Simulation summary

Crystal, Symmetry, System, Theory, Remark, Result
Sn3Pb2S2Se3, "Imm2, orthorhombic", -, DFT (r2SCAN), "doubtful: differences from other cells or methods may come from unequal k-meshes, smearings or other settings", maximum zone-centre vibrational frequency of the computational cell 207.0 cm-1
Rb2LuGaBr3Cl3, "P1, triclinic", -, hybrid DFT (HSE06), -, maximum zone-centre vibrational frequency of the computational cell 248.1 cm-1
BaMg2Se3, "Immm, orthorhombic", -, hybrid DFT (HSE06), -, maximum zone-centre vibrational frequency of the computational cell 288.8 cm-1
CaBrF, F-43m, -, DFT (r2SCAN), -, maximum zone-centre vibrational frequency of the computational cell 241.9 cm-1
Ag2CoSnS4, "I-42m, tetragonal", "(100) in-plane biaxial strain of +1.6%, no out-of-plane cell relaxation", DFT-PBEsol, -, maximum zone-centre vibrational frequency of the computational cell 318.9 cm-1; maximum site-projected spin moment 1.968 Bohr magnetons; energy relative to the unstrained structure 4.883 meV/atom; mean in-plane stress (negative in compression) 2.197 GPa
Na2MnSnS4, "I-4, tetragonal", under biaxial strain of +1% in the (001) plane, hybrid DFT (HSE06), -, maximum zone-centre vibrational frequency of the computational cell 367.2 cm-1; maximum site-projected spin moment 4.463 Bohr magnetons; energy relative to the unstrained structure 0.321 meV/atom; mean in-plane stress (negative in compression) 0.200 GPa
RbLi2InBr4Cl2, "P-1, triclinic", -, r2SCAN+D3(BJ)-ATM, -, maximum zone-centre vibrational frequency of the computational cell 298.4 cm-1; mixing enthalpy with respect to R-3 RbLi2InCl6 and R-3 RbLi2InBr6 -0.975 meV/atom
RbScF2Br2, "P4/mmm, tetragonal", -, DFT (r2SCAN), -, maximum zone-centre vibrational frequency of the computational cell 553.4 cm-1
Cs2Cu2TeSe, "Pm, monoclinic", -, MACE-MPA-0 (machine-learned potential), -, maximum zone-centre vibrational frequency of the computational cell 295.7 cm-1; mixing enthalpy with respect to Cmcm CsCuSe and Cmcm CsCuTe 9.055 meV/atom
CsRbZnTe, "I-4m2, tetragonal", -, DFT-PBEsol, -, maximum zone-centre vibrational frequency of the computational cell 82.99 cm-1
Cr4Ga, "I4/m, tetragonal", -, MACE-MPA-0 (machine-learned potential), -, maximum zone-centre vibrational frequency of the computational cell 265.2 cm-1
Ba2SiGeO6, "P2_1, monoclinic", -, hybrid DFT (HSE06), -, maximum zone-centre vibrational frequency of the computational cell 1011 cm-1; mixing enthalpy with respect to P212121 BaSiO3 and P212121 BaGeO3 2.986 meV/atom